DFT results

At the DFT-LDA level, monoclinic KMgCuSe2 [P2/c] shows a hole mass (harmonic mean over directions) of 0.986 m_e.
According to WC, Cu2InAlSSe3 [P1] has a hole mass (harmonic mean over directions) of 0.253 m_e.
According to DFT-LDA, CsMg4SbBi2 [P4/mmm] has a hole mass (harmonic mean over directions) of 0.228 m_e, a shear modulus (Hill average) of 16.13 GPa, a Young's modulus (Hill average) of 39.91 GPa, an elastic constant C11 of 61.81 GPa and an elastic constant C12 of 11.10 GPa.
At the vdW-DF3-opt1 level, rhombohedral Ba2AgAs [R-3m] shows a hole mass (harmonic mean over directions) of 1.369 m_e.
At the vdW-DF-cx level, rhombohedral SbScO3 [R3m] shows a hole mass (harmonic mean over directions) of 1.671 m_e and a highest zone-centre vibration of the computed cell of 718.1 cm⁻¹.
At the rMS-RPBEl level, MoN2F4 [P-1] (remark: doubtful) shows a hole mass (harmonic mean over directions) of 5.097 m_e.
According to DFT (r2SCAN), cubic AlNbO4 [F-43m] (remark: doubtful) has a hole mass (harmonic mean over directions) of 2.350 m_e.
At the DFT (r2SCAN) level, tetragonal ordered CdS0.4Te0.6 [I-4m2] shows a hole mass (harmonic mean over directions) of 0.259 m_e.